First-principles data

| Crystal | Space group | Method | Remark | E_mix (ref. CaPb2SnTe4 and CaPb2SnS4, both P2/m) [meV/atom] |
|---|---|---|---|---|
| CaPb2SnTe3S | Pm | AM05 | doubtful: it includes the strain energy of another functional's geometry | 35.33 |
| monoclinic CaPb2SnTe2S2 | No. 10 | mBEEF | doubtful: the cell and its end members may not have kept one structure | 65.37 |